First-principles data

With RPBE ΔSCF on r2SCAN+rVV10 geometries, we obtain for a surface Pd atom (bonded to 9 Pd, and to N of the adsorbate; 0.1 Å above the adsorbate-free surface's top heavy atom; one of 2 alike) beside the adsorbed product of the step NH3 → NH2* + H* (NH3 dissociates at a bond to H) on pristine Pd(111) (areal coverage of 0.95 per square nanometer) (remark: the product may have lower forms) a Pd 3d5/2 BE (vs. EF, one-point calibration to experiment) of 335.46 eV and a XPS chemical shift of Pd 3d5/2 from the substrate component of 0.37 eV.